Task: estimate the r²SCAN result for Cu2(CH4N2S)(CN)2 (P21) (remark: without LO-TO splitting).
Answer: top zone-centre optical mode 3615 cm^-1